Computed values

At the r2SCAN meta-GGA level, Zr4CoNi3Ge4 (P-43m) shows an E_f of -0.77 eV per atom.
At the HSE06 hybrid DFT level, Sb2SiO5 (Cmc21) shows a theoretical band gap of 4.37 eV.
At the r2SCAN meta-GGA level, V16N17 (P-6m2) shows an E_f of -1.25 eV per atom.
At the r2SCAN+U level, MgCdFe15Ge7O32 (R3m) shows an E_f of -1.74 eV per atom.
According to r2SCAN meta-GGA, EuCu18In9Ga7HfO36 (P3m1) (remark: the magnetic order is undecided) has a maximum local magnetic moment of 6.37 μB, a magnetisation μ_0M of 0.08 T, an abs(P(E_F)) of 75 % and an energy by which FM order is favored over the best competing order of 0.0 meV per magnetic atom.
According to r2SCAN meta-GGA, Mg2NBr (Pna21) has a modulus of rigidity of 27 GPa and a modulus of elasticity of 70 GPa.
According to HSE06 hybrid DFT, AgSbTe2 (P4/mmm) has a theoretical band gap of 0.00 eV. Measurements on AgSbTe2 (rocksalt, Fm-3m) find a band gap of 0.01 eV.
According to r2SCAN+U, CaFe3Ti4O12 (Im-3) has a D_calc of 4.69 g/cm³ and a decomposition energy (negative if stable) of 29 meV/atom.